Calculations on Sc at the Zr position (Sc_{Zr}) (site 2 of 4) in Zr4V3N7 (#160) (8.33% Sc substitution) with PBEsol (remark: doubtful: the cells may differ in a second way, such as a distortion that only some of them made, so their differences needn't come from the stated change) yield an electronic DOS in a window of about ±0.4 eV centered on the Fermi energy of 0.536 states/eV per atom.

Calculations on K at the Mo position (KMo) (site 2 of 2) in delta3-MoN (substituted fraction x = 1/16) with r2SCAN (remark: doubtful: the cells may differ in a second way, such as a distortion that only some of them made, so their differences needn't come from the stated change) yield an electronic DOS in a window of about ±0.4 eV centered on the Fermi energy of 0.360 states/eV per atom.

Calculations on a neutral Pd-on-Te antisite in Pd2AuTe6 (P-31m) (27-atom cell) with HSE12s (remark: doubtful: the cells may differ in a second way, such as a distortion that only some of them made, so their differences needn't come from the stated change) yield an electronic DOS in a window of about ±0.4 eV centered on the Fermi energy of 0.385 states/eV per atom.

With r2SCAN, we obtain for a neutral V-on-Cr antisite in TiV2Cr (P4/mmm) (32-atom cell) an electronic DOS in a window of about ±0.4 eV centered on the Fermi energy of 1.346 states/eV per atom.